Calculated properties

Calculations on Pd3Ni3Ag2AuIn6 (space group R3, no. 146) with HISS yield an electronic density of states near the Fermi level (within about 0.4 eV) of 0.351 states/eV per atom and a ΔE_mix vs. P3m1 PdNiAuIn2 and P3m1 PdNiAgIn2 of 1.275 meV atom⁻¹.